{"compound": "As1 Nb2 P1", "space_group": "Pc", "method": "SevenNet-l3i5 (machine-learned potential)", "mixing energy relative to NbP and NbAs in the I41md structure [meV per atom]": -0.461}